We ran HSE06-D3(BJ)//r2SCAN+rVV10 with a ωB97M-V cluster correction on the etch step (*Si)(*SiH)2SiF + HCl(g) → (*Si)(*SiH)SiClF + *SiH2 (HCl breaking the Si-Si chain bond) on Si(110) with a monolayer of H (one on each outermost Si atom) (1.25 nm² cell) (remark: r2SCAN+rVV10 missed its lab check on barriers) and found that its activation barrier (from the adsorbed state) is 1.95 eV, its transition-state energy (relative to the separated reactants) is 1.73 eV and its reverse barrier is 1.74 eV. We ran rev-vdW-DF2//r2SCAN+rVV10 on the etch step (*O)3Si(CH3) + HF(g) + HF(g) → (*O)2SiF(CH3) + *OH + HF(g) (HF breaking the Si-O back bond, with a second HF as the proton's relay) on a-SiO₂ with 4.1 Si-CH₃ groups/nm² (at the Si that starts bonded to O at 1.61, O at 1.64, O at 1.66 and C at 1.84 Å, whose 1.66 Å bond breaks, 1.45 nm² cell) (remark: r2SCAN+rVV10 missed its lab check on barriers; may include the release of crowding strain; one patch of a glass that a learned potential made; one site of one small amorphous model) and found that its activation barrier (from the adsorbed state) is 0.99 eV, its transition-state energy (relative to the separated reactants) is 0.08 eV and its reverse barrier (from the adsorbed products) is 2.02 eV.